DFT results

At the SG4 level, RbAlS2 (Ama2, no. 40) shows a formation energy per atom of -1.22 eV atom⁻¹.
At the SCAN level, BaAuZn2 (R-3m, no. 166) (remark: doubtful: it includes the strain energy of another functional's geometry) shows a formation energy per atom of -0.49 eV atom⁻¹.
At the DFT (PBEsol) level, BaSr2CaO4 (P4/mmm) shows a formation energy per atom of -2.72 eV atom⁻¹.
According to SevenNet-0 (machine-learned potential), zirconium germanate (Cmmm, no. 65) has a formation energy per atom of -2.43 eV atom⁻¹.
According to PET-MAD-S 1.6+D3(BJ) (machine-learned potential), Cs2SrHgCl6 (Fm-3m, no. 225) has a formation energy per atom of -2.09 eV atom⁻¹.
According to r2SCAN meta-GGA, BaNbNiAs2 (I-4m2, no. 119) has a formation energy per atom of -0.84 eV atom⁻¹.
At the PET-OMat-S (machine-learned potential) level, WCo2B4 (Immm, no. 71) shows a formation energy per atom of -0.34 eV atom⁻¹.
According to TPSS, TiTaW4 (Cmmm, no. 65) (remark: doubtful: it includes the strain energy of another functional's geometry) has a formation energy per atom of -0.09 eV atom⁻¹.